| Formula | Space group | Case | Functional | Remark | Result |
|---|---|---|---|---|---|
| (100) Ga2Al3As3Sb2 surface | Imm2 | 8.3 Å slab | r2SCAN+rVV10+SOC | doubtful: it includes the strain energy of another functional's geometry | surface energy per unit area 0.80 J/m2 |
| hexagonal LaH3O3 | - | neutral Li_i defect, 28-atom supercell | HSE06 | - | greatest distance moved by any host atom 1.228 Å |